Computed values

Calculations on the gas-phase reaction Te(OEt)2 + NH3 → Te(NH2)(OEt) + EtOH with transition-state theory on ωB97M(2)//PBE0-D3(BJ) (remark: not checked against measurements; the barrier from the reactants' complex may be much higher) yield a log10 of the reaction frequency per molecule (s⁻¹) in 100 Pa of co-reactant at 200 °C of -6.6, a log10 of the reaction frequency per molecule (s⁻¹) in 100 Pa of co-reactant at 300 °C of -5.0 and a log10 of the reaction frequency per molecule (s⁻¹) in 100 Pa of co-reactant at 400 °C of -3.8.

With RPBE//rev-vdW-DF2, we obtain for CH₃CH(CH₂)NC(CH₃)N* dissociation to CH₃C(N)NCH(CH₂)CH₂* + H* on the CoAl(110) surface exposing both Al and Co (remark: not checked against measurements) a ΔE_r (each adsorbed species calculated separately) of 0.28 eV.

With r2SCAN, we obtain for an O atom (bonded to 3 In and 1 Zn at 1.94 to 2.21 Å) in amorphous InZnO_x (In/Zn = 1/1) (defect-free quenched configuration #1) (remark: such values missed their lab check; a learned potential made the glass) an oxygen-17 quadrupolar coupling C_Q of 1.48 MHz and an asymmetry η_Q of the quadrupole coupling tensor of 0.83.

Calculations on interstitial Mo in cubic SrTiO3 (Pm-3m) with HSE06 (remark: a lower state may be missing; less sure for a partly filled d or f shell; the host's gap is unsure; this method missed its lab check) yield a (+4/+5) transition level above the valence band of 2.12 eV, a (+4/+5) transition level below the conduction band of 1.22 eV, a (+2/+4) transition level above the valence band of 2.62 eV, a (+2/+4) transition level below the conduction band of 0.71 eV, a (+1/+2) double donor level above the valence band of 2.83 eV and a (+1/+2) double donor level below the conduction band of 0.50 eV.

Calculations on the anation of [Ga(H₂O)₆]³⁺ by HO₂⁻ in aqueous medium to yield [Ga(HO₂)(H₂O)₅]²⁺ and H₂O (ligand, in any protonation state: peroxide) with PBE0-D3(BJ)/SMD//B3LYP-D4 with 12 explicit outer waters (remark: the same calculation in ωB97M-V/SMD missed its lab check; the method's mean absolute error on like measurements is 2.2 log units) yield a base-10 logarithm of the binding constant K at 25 °C of 8.3.

Calculations on one Pb atom on free-standing monolayer h-BN with a four-atom hole (one N and its three neighbours) with r2SCAN+rVV10 (remark: this method missed its lab check) yield a binding energy at the most stable site, relative to the free atom (positive = bound) of 6.29 eV, an E_TS (through-sheet penetration, free atom = 0) of -6.22 eV, a relative energy of the deepest site (zero: Pb atom in its bulk) of -3.19 eV, a formation energy of the pass-through transition state, referenced to bulk Pb of -3.12 eV, an energy at the global minimum site vs. adatom on the pristine sheet of -5.76 eV and a saddle-point energy for permeation through the sheet, relative to an adatom on the pristine sheet of -5.69 eV.

With PBE0-D3(BJ)/SMD//B3LYP-D4 with 12 explicit outer waters, we obtain for the aqueous ligand substitution [MoOCl(OH)₂(H₂O)₂] + H⁺ + Cl⁻ → [MoOCl₂(OH)(H₂O)₂] + H₂O (remark: not checked against measurements, and ωB97M-V/SMD's mean absolute error on binding constants is 1.8 log units) a decimal logarithm of the equilibrium constant K at 25 °C of -0.5.

With HSE06 on r2SCAN geometries, we obtain for a Ga atom (bonded to 4 O; 3.54 Å from the defect) at interstitial H (charge +1; as a hydroxyl; nearest metals Zn at 2.4 Å, In at 2.5 Å, In at 2.8 Å, In at 3.0 Å and In at 3.1 Å) in amorphous In-Ga-Zn-O (In:Ga:Zn = 5:1:3) (remark: such values missed their lab check; a learned potential made the glass; the sign means little, as η is near 1) a ⁷¹Ga C_Q of 18.7 MHz.